H interstitial defect in a low-density amorphous InGaZnO4 network (4.75 g cm⁻³), 168-atom supercell, sample 6; HISS + transition-state theory with r²SCAN prefactors (remark: a learned potential made the glass; the activation energy is too high, to judge by measurements); log10 diffusion coefficient (cm²/s) of the defect with charge +1 at T = 100 °C -22.6; log10 diffusion coefficient (cm²/s) of the defect with charge +1 at T = 200 °C -18.1